First-principles data

crystal & symmetry & system & functional & remark & result \\
\hline
4H-SiC & P63mc & Al on Si's site next to Si on C's site, in its lowest form at each charge & HSE06 & not checked against measurements & relaxation volume of the defect with charge 0 17.0 Å^3; slope of the defect formation energy versus biaxial strain in the (001) plane (tensile positive) for charge state 0 -572 meV/%; formation energy change per unit tensile strain under [100] uniaxial stress, defect charge 0 -226 meV/% \\
cubic O3Y2 & - & Al_Y–Ge_Y center, minimum-energy configuration at every charge state & DD-r2SCAN & not checked against measurements & Ω_rel for q = +1 with EF at the valence-band maximum -24.1 Å^3; defect relaxation volume in charge state +1 at EF = E_CBM -19.4 Å^3; min. slope of formation energy vs. (001) biaxial tensile strain across orientational variants of the defect, q = +1, EF = VBM 175 meV/%; max. slope of formation energy vs. (001) biaxial tensile strain across orientational variants of the defect, q = +1, EF = VBM 334 meV/%; rate of change of the formation energy with uniaxial-stress tensile strain along [110], q = +1, Fermi energy at the valence band edge, lowest value over orientations 32 meV/%; strain coefficient of the formation energy (tension positive) for uniaxial loading along [110] with free lateral relaxation, most positive over orientations, charge +1, Fermi level at EV 189 meV/% \\
monoclinic HfO2 & P21/c & Sn_Hf–Sn_Hf center, minimum-energy configuration at every charge state & r²SCAN & not checked against measurements & Ω_rel for q = -2 with EF at the valence-band maximum 18.3 Å^3; defect relaxation volume in charge state -2 at EF = E_CBM 16.5 Å^3; ∂E^f/∂ε_biax, (001) plane, tensile ε > 0, q = -2, EF = VBM -248 meV/%; first derivative of the defect formation energy with respect to tensile strain, [100] uniaxial stress, q = -2, Fermi level pinned at the top of the valence band -186 meV/% \\
alpha-quartz GeO2 & P3121 & F_i, in the lowest-lying minimum on its diffusion path & r²SCAN & a rival form or path lies close; not checked against measurements & Ω_rel for q = +1 with EF at the valence-band maximum 7.3 Å^3; defect relaxation volume in charge state +1 at EF = E_CBM 14.0 Å^3 \\
AlN & - & Zn_Al–Zn_Al center, minimum-energy configuration at every charge state & DD-r2SCAN & not checked against measurements & Ω_rel for q = -1 with EF at the valence-band maximum 7.7 Å^3; defect relaxation volume in charge state -1 at EF = E_CBM 0.7 Å^3; ∂E^f/∂ε_biax, (001) plane, tensile ε > 0, q = -1, EF = VBM -298 meV/%; rate of change of the formation energy with uniaxial-stress tensile strain along [100], q = -1, Fermi energy at the valence band edge, lowest value over orientations -110 meV/%; strain coefficient of the formation energy (tension positive) for uniaxial loading along [100] with free lateral relaxation, most positive over orientations, charge -1, Fermi level at EV -104 meV/% \\
GaN & - & As_N–Zn_Ga center, minimum-energy configuration at every charge state & DD-r2SCAN & the spin is unsure; not checked against measurements & Ω_rel for q = +1 with EF at the valence-band maximum 16.4 Å^3; defect relaxation volume in charge state +1 at EF = E_CBM 22.4 Å^3; ∂E^f/∂ε_biax, (001) plane, tensile ε > 0, q = +1, EF = VBM -270 meV/%; rate of change of the formation energy with uniaxial-stress tensile strain along [100], q = +1, Fermi energy at the valence band edge, lowest value over orientations -147 meV/%; strain coefficient of the formation energy (tension positive) for uniaxial loading along [100] with free lateral relaxation, most positive over orientations, charge +1, Fermi level at EV -63 meV/% \\
low quartz (O2Si) & - & Zr_Si–Zr_Si center, minimum-energy configuration at every charge state & DD-r2SCAN & depends on the cell's size; not checked against measurements & Ω_rel for q = +1 with EF at the valence-band maximum 20.0 Å^3; defect relaxation volume in charge state +1 at EF = E_CBM 40.7 Å^3 \\
α-Al2O3 & - & Si_Al–Zr_Al center, minimum-energy configuration at every charge state & HSE06 & not checked against measurements & relaxation volume of the defect with charge 0 16.8 Å^3; slope of the defect formation energy versus biaxial strain in the (001) plane (tensile positive) for charge state 0 -483 meV/%; formation energy change per unit tensile strain under [100] uniaxial stress, defect charge 0 -169 meV/% \\
monoclinic ZrO2 & P21/c & Mo on Zr's site, in its lowest form at each charge & r²SCAN & not checked against measurements & Ω_rel for q = +2 with EF at the valence-band maximum -6.1 Å^3; defect relaxation volume in charge state +2 at EF = E_CBM -5.9 Å^3; ∂E^f/∂ε_biax, (001) plane, tensile ε > 0, q = +2, EF = VBM 154 meV/%; first derivative of the defect formation energy with respect to tensile strain, [100] uniaxial stress, q = +2, Fermi level pinned at the top of the valence band 105 meV/% \\
β-Ga2O3 & C2/m & Hf on Ga's site next to N on O's site, in its lowest form at each charge & r²SCAN & the pair may not be bound; not checked against measurements & Ω_rel for q = +2 with EF at the valence-band maximum 10.6 Å^3; defect relaxation volume in charge state +2 at EF = E_CBM 25.0 Å^3; ∂E^f/∂ε_biax, (001) plane, tensile ε > 0, q = +2, EF = VBM -328 meV/%; first derivative of the defect formation energy with respect to tensile strain, [100] uniaxial stress, q = +2, Fermi level pinned at the top of the valence band -124 meV/% \\
rhombohedral LaAlO3 & R-3c & N on O's site next to a vacancy of O, in its lowest form at each charge & r²SCAN & rough, as the host's stress is far from linear; not checked against measurements & relaxation volume of the defect with charge 0 1.2 Å^3 \\
HfO4Zr & Pc & N_O–N_O center, ordered alloy, lowest-energy configuration for each charge state & DD-r2SCAN & the spin is unsure; a doubtful electronic state; not checked against measurements & Ω_rel for q = +2 with EF at the valence-band maximum 7.3 Å^3; defect relaxation volume in charge state +2 at EF = E_CBM 11.6 Å^3; ∂E^f/∂ε_biax, (001) plane, tensile ε > 0, q = +2, EF = VBM -109 meV/%; first derivative of the defect formation energy with respect to tensile strain, [100] uniaxial stress, q = +2, Fermi level pinned at the top of the valence band -28 meV/% \\
TiB2 & P6/mmm & F migration by the interstitial mechanism, at the highest saddle for diffusion within the (001) plane, F next to 2 B and 2 Ti & r²SCAN & rough, from a coarse k-mesh & relaxation volume 12.8 Å^3 \\
diamond cubic Si & Fd-3m & Au on Si's site next to S on Si's site, in its lowest form at each charge & DD-r2SCAN & - & relaxation volume of the defect with charge 0 2.7 Å^3; (dE_f/dε_∥)_min over orientations, (001) biaxial strain, tension positive, q = 0 -68 meV/%; biaxial strain coefficient of the defect formation energy ((001) plane, tensile positive), highest value over all orientations, charge state 0 2 meV/%; dE_f/dε for uniaxial stress ∥ [110] (ε > 0 in tension, q = 0, min. over orientations) -51 meV/%; highest slope of formation energy vs. tensile strain among defect orientations, uniaxial stress along [110], charge 0 30 meV/% \\
CuAu-type As2GaIn & - & Zr_Ga, ordered alloy, lowest-energy configuration for each charge state & DD-r2SCAN & not checked against measurements & Ω_rel for q = +1 with EF at the valence-band maximum 14.6 Å^3; defect relaxation volume in charge state +1 at EF = E_CBM 30.5 Å^3; ∂E^f/∂ε_biax, (001) plane, tensile ε > 0, q = +1, EF = VBM -119 meV/%; slope of defect formation energy vs. tensile strain, uniaxial stress loading along tetragonal [100], charge +1, Fermi level at VBM -58 meV/% \\
cubic O3Sc2 & Ia-3 & F_O–Zr_Sc center, minimum-energy configuration at every charge state & HSE06 & not checked against measurements & Ω_rel for q = -1 with EF at the valence-band maximum 9.9 Å^3; defect relaxation volume in charge state -1 at EF = E_CBM 8.6 Å^3 \\